Simulation summary

Task: estimate the DFT-PBE result for an isolated sheet of HfSTe (biaxial strain ε∥ = +0.5%).
Answer: vacuum work function 4.62 eV